According to HSE06-D3(BJ)//r2SCAN+rVV10, the reaction N-H* + Ru(PhEt)(Et-chd) → N-Ru(PhEt)(Et-chd·H)* (Ru(PhEt)(Et-chd) = (1-ethyl-1,4-cyclohexadiene)(ethylbenzene)ruthenium) on non-crystalline Si3N4 with 4.3 surface NH2 and 4.3 surface NH per square nanometer (slab cell with a surface area of 1.16 nm²) (remark: r2SCAN+rVV10 missed its lab check on barriers; a lower path may exist; its edge-sharing tetrahedra may be unusually reactive; one patch of a glass that a learned potential made; the slab has a lower form) has an apparent barrier (transition state vs. separated reactants) of 0.88 eV. At the HSE06-D3(BJ)//r2SCAN+rVV10 level, the reaction Ru(tmm)(CO)3 → Ru(tmm)(CO)2* + CO (Ru(tmm)(CO)3 = tricarbonyl(trimethylenemethane)ruthenium) at a full inhibitor layer of ethanol (bound by EtOH + OH* → C2H5O* + H2O; 4.7 per nm²) on a-Ta2O5 with an OH site density of 4.7 sites/nm² (slab cell with a surface area of 1.27 nm²) (remark: not checked against measurements; a surface atom is drawn up, over an unknown barrier; from a constrained structure, not a true saddle; one patch of a glass that a learned potential made; the slab has a lower form) shows an apparent barrier (transition state vs. separated reactants) of 3.23 eV, a ΔE‡ (from the adsorbed state) of 3.77 eV and a transition-state destabilization by the inhibitor (positive if raised), inhibited minus uninhibited surface at their respective best sites of 2.58 eV. According to r2SCAN+rVV10, the reaction [CH3S]* + Hf(NMe2)4 → NMe2* + [CH3S]Hf(NMe2)3 (Hf(NMe2)4 = tetrakis(dimethylamido)hafnium) at a full inhibitor layer of methanethiol (bound by MeSH + OH* → CH3S* + H2O; 3.3 per nm²) on a-HfO2 with an OH site density of 6.7 sites/nm² (slab cell with a surface area of 1.19 nm²) (remark: not checked against measurements; from a constrained structure, not a true saddle; one patch of a glass that a learned potential made; the products lie above the transition state) has an apparent barrier (transition state vs. separated reactants) of -0.41 eV. At the r2SCAN+rVV10 level, the reaction [C5H14NSi]* + Ru(EtCp)2 → EtCp* + [C5H14NSi]Ru(EtCp)* (Ru(EtCp)2 = bis(ethylcyclopentadienyl)ruthenium) at a full inhibitor layer of (dimethylamino)trimethylsilane (bound by SiMe3(NMe2) → SiC5H14N* + ½ H2; 2.0 per nm²) on clean W(110) (slab cell with a surface area of 1.48 nm²) (remark: not checked against measurements; from a constrained structure, not a true saddle) shows an apparent barrier (transition state vs. separated reactants) of 4.76 eV and a ΔE‡ (from the adsorbed state) of 5.42 eV. At the ωB97M-V//r2SCAN+rVV10 level, the reaction Mo(MeCp)(CO)2(NO) → Mo(MeCp)(CO)(NO)* + CO (Mo(MeCp)(CO)2(NO) = dicarbonyl(methylcyclopentadienyl)(nitrosyl)molybdenum) at a full inhibitor layer of (dimethylamino)trimethylsilane (bound by SiMe3(NMe2) + H* → SiC3H9* + C2H7N; 2.7 per nm²) on a-Al2O3 with an OH site density of 7.2 sites/nm² (slab cell with a surface area of 1.11 nm²) (remark: not checked against measurements; an unconfirmed saddle; one patch of a glass that a learned potential made; the slab has a lower form) shows an apparent barrier (transition state vs. separated reactants) of 1.22 eV, a ΔE‡ (from the adsorbed state) of 2.08 eV and a transition-state destabilization by the inhibitor (positive if raised), inhibited minus uninhibited surface at their respective best sites of 1.41 eV. According to ωB97M-V//r2SCAN+rVV10, the reaction [C2H2N3]* + Hf(NMe2)4 → NMe2* + [C2H2N3]Hf(NMe2)3 (Hf(NMe2)4 = tetrakis(dimethylamido)hafnium) at a full inhibitor layer of 1,2,4-triazole (bound by triazole + OH* → C2H2N3* + H2O; 3.4 per nm²), less one molecule per cell, on a-SiO2 with an OH site density of 4.1 sites/nm² (slab cell with a surface area of 1.45 nm²) (remark: not checked against measurements; one patch of a glass that a learned potential made; the slab has a lower form) has an apparent barrier (transition state vs. separated reactants) of -1.00 eV, a ΔE‡ (from the adsorbed state) of 0.30 eV, an energy change of reaction from isolated reactants to adsorbed products of -2.23 eV and an energy of the separated products relative to the separated reactants of -0.80 eV. At the rev-vdW-DF2//r2SCAN+rVV10 level, the reaction Ru(tmm)(CO)3 → Ru(tmm)(CO)2* + CO* (Ru(tmm)(CO)3 = tricarbonyl(trimethylenemethane)ruthenium) at a full inhibitor layer of ethanol (bound by EtOH → C2H5O* + ½ H2; 4.2 per nm²), less one molecule per cell, on clean Pt(111) (slab cell with a surface area of 1.67 nm²) (remark: not checked against measurements; the top may be a constrained point on the way into the layer) shows an apparent barrier (transition state vs. separated reactants) of 0.53 eV and a transition-state destabilization by the inhibitor (positive if raised), inhibited minus uninhibited surface at their respective best sites of 3.53 eV. According to rev-vdW-DF2//r2SCAN+rVV10, the reaction [C4H12NSi]H* + HfCl4 → [C4H12NSi]HfCl3* + HCl at a full inhibitor layer of bis(dimethylamino)dimethylsilane (bound by SiMe2(NMe2)2 + 2 H* → SiC4H13N* + C2H7N; 2.0 per nm²) on amorphous WO3 with 4.1 OH per nm² (a model of tungsten's native oxide) (1.46 nm² cell) (remark: not checked against measurements; from a constrained structure, not a true saddle; one patch of a glass that a learned potential made; other bonds change too; the products lie above the transition state; the reference layer relaxed to a lower form) has an apparent barrier (transition state vs. separated reactants) of -0.15 eV. According to r2SCAN+rVV10, the reaction [C5HF6O2]* + Ru(tmm)(CO)3 → [C5HF6O2]Ru(tmm)(CO)2* + CO (Ru(tmm)(CO)3 = tricarbonyl(trimethylenemethane)ruthenium) at a full inhibitor layer of hexafluoroacetylacetone (enol) (bound by Hhfac → C5HO2F6* + ½ H2; 2.7 per nm²) on bare Cu(111) (1.48 nm² cell) (remark: not checked against measurements; an unconfirmed saddle) has an apparent barrier (transition state vs. separated reactants) of 2.02 eV and a ΔE‡ (from the adsorbed state) of 2.49 eV. According to optB88-vdW//r2SCAN+rVV10, the reaction [C6H6N]* + MoCp2H2 → H* + [C6H6N]MoH(C5H5)2 (MoCp2H2 = bis(cyclopentadienyl)dihydridomolybdenum) at a full inhibitor layer of aniline (bound by aniline → C6H6N* + ½ H2; 4.5 per nm²) on TiN(100) (clean surface) (slab cell with a surface area of 1.78 nm²) (remark: not checked against measurements; from a constrained structure, not a true saddle; its electronic state is in doubt) has an apparent barrier (transition state vs. separated reactants) of 4.46 eV and a ΔE‡ (from the adsorbed state) of 5.11 eV. According to rev-vdW-DF2//r2SCAN+rVV10, the reaction [C6H17N2Si]* + Hf(OtBu)4 → OtBu* + [C6H17N2Si]Hf(OtBu)3* (Hf(OtBu)4 = tetrakis(tert-butoxo)hafnium) at a full inhibitor layer of bis(dimethylamino)dimethylsilane (bound by SiMe2(NMe2)2 → SiC6H17N2* + ½ H2; 1.9 per nm²), less one molecule per cell, on bare Ru(0001) (1.57 nm² cell) (remark: not checked against measurements; from a constrained structure, not a true saddle) has an apparent barrier (transition state vs. separated reactants) of 1.93 eV and a ΔE‡ (from the adsorbed state) of 3.13 eV. At the r2SCAN+rVV10 level, the reaction Si-O + H2O → Si-OH + H-O of one molecule with one Si-O bond in amorphous SiOₓ with x = 1.75 (modelled as Si40O70) (at one 1.64 Å bond picked for a low transition state and for a low product, with the attacked Si bonded to 3 O and 1 Si, and the leaving O to 2 Si at an angle of 139° to the bond) (remark: barely checked against measurements; the glass is a bond-switching model; probably about 0.2 eV too low, to judge by coupled cluster on molecules) shows a reaction barrier measured from the free molecule and the empty glass of 0.40 eV and a ΔE‡ relative to the molecule's lowest minimum beside the bond of 0.83 eV. According to r2SCAN+rVV10, the reaction Si-N + HCl → Si-Cl + H-N of one molecule with one Si-N bond in amorphous hydrogenated silicon carbonitride (a-SiCN:H) containing 39 at.% hydrogen (Si36N22C28H54 model) (single representative site, d(Si–N) = 1.77 Å, attacked Si coordination: 3 N + 1 C, leaving N coordination: 3 Si, ∠Si–N–Si = 118° and 122° to the breaking bond) (remark: barely checked against measurements; the glass is a bond-switching model; probably about 0.2 eV too low, to judge by coupled cluster on molecules; the highest of 2 saddles) has a reaction barrier measured from the free molecule and the empty glass of 0.31 eV. According to r2SCAN+rVV10, the reaction Al-O + H2O → Al-OH + H-O of one molecule with one Al-O bond in Zr2Al2O7 (amorphous) (at one typical 1.82 Å bond of the attacked AlO5 unit, leaving O shared by 1 Al and 2 Zr, its other bonds at 108° and 136° to this one) (remark: barely checked against measurements; a learned potential made the glass; other bonds change too; probably about 0.2 eV too low, to judge by coupled cluster on molecules; the search is unsure in glasses with a metal; the attacked bond doesn't fully break; a higher saddle may lie on the way) has a reaction barrier measured from the free molecule and the empty glass of 1.18 eV. At the rev-vdW-DF2 on r2SCAN+rVV10 geometries level, the reaction Si-CH3 + H2 → Si-H + CH4 of one molecule with one Si-CH3 bond in organosilicate glass (SiCOH) with two methyl groups to three Si (modelled as Si27C18O45H54) (at one 1.84 Å bond picked for a low product, with the attacked Si bonded to 3 O and 1 C, and the leaving C to 3 H and 1 Si at angles of 107°, 112° and 113° to the bond) (remark: barely checked against measurements; the glass is a bond-switching model; other bonds change too; probably about 0.2 eV too low, to judge by coupled cluster on molecules) shows a reaction barrier measured from the free molecule and the empty glass of 2.98 eV and a ΔE‡ relative to the molecule's lowest minimum beside the bond of 2.96 eV. According to r2SCAN+rVV10, the reaction Si-O + NH3 → Si-NH2 + H-O of one molecule with one Si-O bond in bridged organosilica glass (SiCOH) with 25% CH2 and 75% O bridges (simulated as Si32C16O48H32) (attack at the Si of one SiO4 unit, 1.62 Å bond picked for low final-state energy, leaving O shared by 2 Si with a bridging angle of 131°) (remark: barely checked against measurements; the glass is a bond-switching model; probably about 0.2 eV too low, to judge by coupled cluster on molecules) has a reaction barrier measured from the free molecule and the empty glass of 2.42 eV and a ΔE‡ relative to the molecule's lowest minimum beside the bond of 2.90 eV.